Simulation summary

monoclinic ZrO2, diffusion of interstitial Ta, q=+5; DFT (r2SCAN) (remark: The lowest form's or the saddle's largest moves, in the smaller cell and then in HSE06, add up to over 0.8 Å, so HSE06's value is less sure; this method missed its lab check); energy barrier to migration along [1 0 1]: 2.09 eV
ordered ferroelectric HfZrO4 (space group #7), diffusion of interstitial S, q=-2; DFT (r2SCAN) (remark: In r2SCAN a form with the displaced host atom further from the guest, or the host further rearranged, lies up to 0.2 eV below the lowest compact form); migration energy barrier E_m parallel to the (0 1 0) plane: 1.27 eV; E_m (3D, upper bound): 2.40 eV
bulk 2H-WS2, diffusion of interstitial Au, q=+1; DFT (r2SCAN) (remark: r2SCAN's barrier changed by -0.10 eV from the smaller supercell to the larger, so it may not be converged in the cell's size; this method missed its lab check); energy barrier for diffusion within the (0 0 1) plane: 0.29 eV
polar orthorhombic HfO2, Al–vacancy pair moving on the Hf sublattice, q=-5; RPA+ on r2SCAN's orbitals (remark: The guest and the vacancy have formal charges of one sign, so they may repel, and be kept together only by the definition; this method missed its lab check); energy barrier to migration along [0 0 1]: 2.46 eV
zinc blende AlAs, diffusion of interstitial Ru, q=0, unpaired electrons: 2; RPA+ on r2SCAN's orbitals; 3D migration barrier: 1.40 eV
bixbyite Y2O3, diffusion of interstitial Al, q=+3; DFT (r2SCAN) (remark: this method missed its lab check); 3D migration barrier: 1.87 eV
tetragonal Y8Sn5Sb (space group #82), Y diffusion via vacancies, path: the easiest; r2SCAN on a learned potential's paths; migration energy: 0.69 eV
corundum Al2O3, Mg–vacancy pair moving on the Al sublattice, q=-4; hybrid DFT (HSE06) (remark: 1 of the search's elastic bands or relaxations gave no result, which could hide a lower path; The guest and the vacancy have formal charges of one sign, so they may repel, and be kept together only by the definition; this method missed its lab check); energy barrier for diffusion within the (0 0 1) plane: 2.49 eV